First-principles data

formula	symmetry	system	theory	remark	result
clean beta-phase Si3N4(0001) substrate after HCOOH adsorption	-	associative (non-dissociative) adsorption at 0.67 nm⁻²	r²SCAN+rVV10	the surface is metastable, as it has a lower form; at best metastable, as a reacted form is lower in r2SCAN+rVV10	length of the shortest adsorbate-to-surface O-Si bond 1.65 Å; length of the shortest adsorbate-to-surface C-N bond 1.52 Å; shortest O-H···N hydrogen bond length, from adsorbate H to acceptor N 2.35 Å; largest change in C-O bond length on adsorption 0.183 Å; largest change in C-H bond length on adsorption -0.005 Å; largest change in O-H bond length on adsorption 0.005 Å
Mg-doped m-ZrO2 (space group P21/c), 3.12 cat.% Mg, with 1.56% compensating and 3.12% uncompensated vacancies on the O sites	-	zero stress, one Zr31MgO61 special quasirandom structure (SQS)	r²SCAN+rVV10	-	effective coordination number of Mg 5.7; mean interatomic distance from Mg to its bonded neighbors 2.111 Å; effective coordination number of Zr 6.4; mean interatomic distance from Zr to its bonded neighbors 2.136 Å; effective coordination number of O 3.4; mean interatomic distance from O to its bonded neighbors 2.137 Å
InP	-	copper substitutional on indium, net spin moment: 2 μB for charge 0, 1 μB for charge -1	HSE06	from an extrapolated curve; such values missed their lab check	relaxation energy in charge state 0, from the equilibrium geometry of charge state -1 0.09 eV; Huang–Rhys factor S for relaxation in charge state 0 from the geometry of charge state -1 6.0
reaction 7/3 Al(C2H5)3(g) + RuCl4(g) → RuAl(s) + 4/3 AlCl3(g) + 7 C2H4(g) + 7/2 H2(g)	-	-	ωB97M(2) with measured sublimation enthalpies and rev-vdW-DF2's formation energy of the solid	the same calculation in ωB97M-V missed its lab check	enthalpy change of the reaction at 298 K -2.17 eV
an O vacancy near the interface of HfO2 on GaN(0001)	-	3.3 Å into the amorphous HfO2 from interface 1, the Ga face, (0001), of GaN against HfO2, at a site bonded to 4 Hf	HSE06	one site in one model; a metastable level; not converged with the cell's size; this method missed its lab check	(+1/0) charge transition level above the VBM of GaN 2.89 eV; distance below the GaN CBM of the Fermi level at which charge states +1 and 0 have equal formation energy 0.32 eV; ε(+1/0) − E_VBM, a-HfO2 3.78 eV; conduction band minimum of amorphous HfO2 minus the (+1/0) charge transition level 1.78 eV
aqueous cleavage of the Si-N bond of Si(NH2)F2-NHSiH3 (a cluster model of silicon nitride) by the HO2⁻ anion with its O-O bond intact	-	extra explicit waters: 3, etchant: 1 M, mechanism: associative	PBE0-D3(BJ)/SMD//B3LYP-D4	this method missed its lab check	Gibbs free energy of the reactant complex relative to the separated reactants at 25 °C 11.6 kJ mol⁻¹; Gibbs free energy of the first transition state (Si-O bond formation) relative to the separated reactants at 25 °C 33.3 kJ mol⁻¹; relative free energy ΔG of the adduct IM1 at 25 °C (separated reactants taken as zero) -19.4 kJ mol⁻¹; ΔG‡(TS2, H transfer) measured from the separated reactants at 25 °C -6.6 kJ mol⁻¹; ΔG(separated reactants → adduct Int2) at 25 °C -11.9 kJ mol⁻¹; G(TS3) − G(separated reactants) at 25 °C for forming the Si–O bond with 2 H transfers 13.8 kJ mol⁻¹
germanium at the coincidence-lattice interface of rhodium (111) with the oxygen-terminated (0001) face of α-quartz SiO2	-	interfacial solute density of one atom per 0.81 nm², 13:4 surface cells in coincidence at 13.9°, SiO2 side strained by -1.5% and -1.5%	RPBE	the same calculation in r2SCAN missed its lab check; an idealized interface, with no sites tried inside the SiO2; may depend strongly on the coverage; the fracture surfaces are metastable; the bare oxygen-rich face may have a lower form	Rice-Wang embrittlement energy per solute atom, signed negative for embrittlers and positive for cohesion enhancers, solute ending up on the Rh fracture surface -0.60 eV
interstitial H near the h-BN/monolayer WSe2 interface	-	3.3 Å into the h-BN from interface 2, bonded to 1 N at charge +1, bonded to 2 B at charge -1	TASK	one site in one model; includes a wider rearrangement of the stack; not converged with the cell's size; the same calculation in HSE06 missed its lab check	U_eff = E(q+1) + E(q−1) − 2E(q) at q = 0 -1.80 eV
the reaction SiCH3* → CH3* + Si* on Si/Ti-terminated C54-TiSi2(131) (axes a < b < c)	-	-	r²SCAN+rVV10//rev-vdW-DF2	not checked against measurements	surface reaction energy ΔE, each adsorbate in its own cell 0.14 eV
Cu	Fm-3m, No. 225	cleavage along a (111) plane doped with Mn at Cu sites, 6.03 Mn atoms/nm² (1 per 3 primitive surface cells), charge-neutral supercell, cleaved between atomic layers 2.06 Å apart	r2SCAN	not checked against measurements	change in work of separation per Mn solute atom vs. the undoped crystal, without surface relaxation -0.03 eV; theoretical cohesive strength for rigid-block separation 22.0 GPa; change in peak cohesive stress (σ_max − σ_max,pure)/σ_max,pure -0.4 %
gaseous MoO(OMe)	-	name: methoxooxomolybdenum	binary-encounter-Bethe (BEB) theory on G0W0 levels//ωB97X-D3(BJ)	not checked against measurements	electron-impact TICS at 8 eV 0.00934 Å²; electron-impact TICS at 10 eV 0.343 Å²; electron-impact TICS at 12 eV 0.888 Å²; electron-impact TICS at 15 eV 2.28 Å²; electron-impact TICS at 20 eV 4.75 Å²; electron-impact TICS at 30 eV 8.13 Å²
TiSi	Pnma	interstitial O next to a vacancy of Ti	PBEsol + defect scattering theory	not checked against measurements; only the initial slope, as a whole at.% may add far less	isotropic average of the dilute-limit defect resistivity per at.% 108 μΩ cm per at.%
amorphous GaZnO_x (Ga/Zn = 1/5)	-	O vacancy holding one H (charge 0; as H on metal; the missing O was bonded to 1 Ga and 2 Zn; nearest metals Ga at 1.6 Å, Zn at 1.9 Å, Zn at 1.9 Å, Zn at 2.9 Å and Ga at 3.2 Å)	HSE06	not checked against measurements; a learned potential made the glass; it may ionize in a larger cell	E_q − ½(E_(q−1) + E_(q+1)) (> 0: charge state q never stable) 0.86 eV
CaF2	Fm-3m	Bi on Ca's site	r²SCAN with HSE06 band edges	such peaks were too low in GaN	luminescence band maximum for radiative capture of a hole by the defect with charge -1 5.04 eV
neutral complex [Pt(C5H7O2)(OH)3(H2O)2] in water	-	octahedral, singlet, ligand bound by 1 C; ligand, in any protonation state: acetylacetonate	B3LYP-D4/C-PCM with no outer waters	-	internuclear distance between the most positively charged H and the O bonded to it 0.974 Å; zero-point vibrational energy 533.9 kJ mol⁻¹; CN(Pt) 6
ordered Hf0.5Zr0.5O2	Pc, No. 7	fluorine–yttrium complex (F_O–Y_Zr), atomically ordered alloy, global-minimum geometry for each charge state q	DD-r²SCAN	not checked against measurements	lowest diagonal component of the elastic dipole tensor in its principal axes, for charge state -2 and a Fermi level at the valence band edge (positive if it swells the crystal) 6.5 eV; elastic dipole tensor, middle principal component, q = -2, E_F at VBM, positive if the defect expands the lattice 14.8 eV; largest principal elastic dipole component, q = -2, Fermi level referenced to and set at the VBM (positive sign for lattice dilation) 22.9 eV
PtAl2	Fm-3m	free-standing 3.15 nm thick (100) film, 21 atomic layers, both faces Al-terminated, 300 K, current along [011], by projection on atomic spheres	r2SCAN	-	fraction of the ballistic conductance carried by layer 7 from the top (Al) 2.9 %; fraction of the ballistic conductance carried by layer 8 from the top (Pt) 7.4 %; fraction of the ballistic conductance carried by layer 9 from the top (Al) 2.8 %; fraction of the ballistic conductance carried by layer 10 from the top (Pt) 7.3 %; fraction of the ballistic conductance carried by layer 11 from the top (Al) 2.9 %
OH-covered a-Al2O3 with 7.2 OH nm⁻²	-	reaction O-H* + InMe3 → O-InMe2* + CH4 (first ligand exchange), in-plane supercell area 1.11 nm²	rev-vdW-DF2//r²SCAN+rVV10	r2SCAN+rVV10 missed its lab check on barriers; one patch of a glass that a learned potential made	forward reaction barrier from the adsorbed state 0.47 eV; apparent activation energy (TS relative to the separated reactants) -0.58 eV; E_a,rev (from adsorbed products) 1.74 eV
Si	-	tellurium–zinc complex (Te_Si–Zn_Si), charge +1, spin 1/2, about Cs symmetry, nucleus: Si with 4 Si at 2.35 to 2.36 Å, 3.78 Å from the atom with the most spin, mean of 2 alike	PBEsol on HSE06 geometries	probably depends on the cell's size; the isotropic part lacks core polarization	isotropic ²⁹Si hyperfine parameter A_iso -2.67 MHz; ²⁹Si anisotropic hyperfine parameter b (with A∥ = a + 2b) -1.81 MHz
amorphous InGaZnO_x (In/Ga/Zn molar ratio 3/1/1)	-	In atom (with a share of the trapped electrons; neighbours O at 2.12, 2.13, 2.27 and 2.38 Å; nearest metal Ga at 2.76 Å; 1.62 Å from the defect) at an O vacancy (charge 0; the missing O was bonded to 2 In and 1 Ga; nearest metals In at 1.6 Å, Ga at 1.7 Å, In at 2.2 Å, In at 3.1 Å and Zn at 3.5 Å)	r2SCAN	such values missed their lab check, which had only other elements; a learned potential made the glass; the sign means little, as η is near 1	quadrupole coupling constant C_Q of ¹¹⁵In 307 MHz; asymmetry η_Q of the quadrupole coupling tensor 0.94
monoclinic HfO2 (-111) slab, initially bare and then modified by exchanging O for 2 F (0.8 per nm²)	-	recoil ejection of HfF from the surface, single trajectory, E_recoil = 22.75 eV, HfF with its bridging ligands kicked collectively along the outward normal, 6 Hf–O + 2 F–Hf bonds to the surface, Hf depth 1.59 Å below the top atom, cell area 1.31 nm², 0 K, leaving fragment = kicked atoms + ligands still attached − any lost	r²SCAN molecular dynamics	may be off, as the trajectory didn't conserve energy well	force opposing the fragment's departure at 101.75 fs 3.57 eV/Å; force opposing the fragment's departure at 127.65 fs 0.74 eV/Å; force opposing the fragment's departure at 153.57 fs 2.34 eV/Å; force opposing the fragment's departure at 183.97 fs -0.25 eV/Å; force opposing the fragment's departure at 218.18 fs -1.67 eV/Å; force opposing the fragment's departure at 256.99 fs -0.79 eV/Å
ZrSiO4	I41/amd	Cr on Si's site, in the growth that favours it most, with chemical potentials relative to the elements of -4.49 eV for Cr and -7.11 eV for Si	r²SCAN with HSE06 band edges	not checked against measurements	E_form at the VBM (q = +2) -3.16 eV; E_form at the VBM (q = +1) -1.45 eV; E_form at the VBM (q = 0) 0.94 eV; E_form at the VBM (q = -1) 5.15 eV; E_form at the VBM (q = -2) 10.70 eV; defect formation energy at mid-gap 0.94 eV
InGaZnO4	P2/m	W on In's site next to interstitial F, Ga and Zn ordered in rows, charge +1, spin 1/2, on the In site with 6 O at a mean 2.19 Å, about Cs symmetry, nucleus: In with 6 O at 2.12 to 2.32 Å, 3.32 Å from the atom with the most spin, mean of 2 alike	r²SCAN on HSE06 geometries	sensitive to the k-mesh; rough, as it's sensitive to the k-mesh; the isotropic part lacks core polarization	A_iso(¹¹⁵In) 17.9 MHz; anisotropic ¹¹⁵In hyperfine interaction constant b (A∥ = a + 2b) 0.43 MHz
cubic Y2O3	Ia-3, No. 206	germanium substitutional on yttrium, Y site type: 6 × O at mean 2.28 Å, spin polarization 0 μB at q = +1 and 1 μB at q = 0	HISS	one charge is never the lowest (negative U); the host also self-traps holes; such values missed their lab check	vertical emission energy for radiative hole capture at charge state 0 2.20 eV